Simulation summary

| crystal | space group | system | functional | valence band maximum below the vacuum level [eV] |
|---|---|---|---|---|
| orthorhombic BaCa2C2O6F2 | Cmcm, orthorhombic | (111) facet, O termination above O and CaC, from the bulk band edges | r²SCAN | 6.27 |
| monoclinic Ca3SiN3F | C2/c, monoclinic | (010) facet, 2 Ca termination above 2 N, from the bulk band edges | HSE | 2.90 |
| monoclinic C9H7AgBF4N7 | P2_1/m, monoclinic | (101) facet, 2 F termination above F, B, 4 H and 4 C, from the bulk band edges | r2SCAN+rVV10 | 5.96 |
| monoclinic CrMgO4 | C2/m, monoclinic | (110) facet, half a layer of O termination above half a layer of O and Cr, from the bulk band edges | r²SCAN | 8.65 |
| AgAlTeSe | Cc | (010) surface, ending in AlSe over AgTe, from the bulk band edges | HSE | 5.97 |
| triclinic MgV4O10·4H2O | P-1, triclinic | (010) facet, O termination above O and H, from the bulk band edges | HSE | 7.03 |
| VSiF6 | R-3 | (01-12) surface, ending in F over 2 F, from the bulk band edges | r2SCAN+U | 5.79 |
| monoclinic ZnSiAsP | Cc, monoclinic | (010) facet, ZnAs termination above SiP, from the bulk band edges | HSE | 5.61 |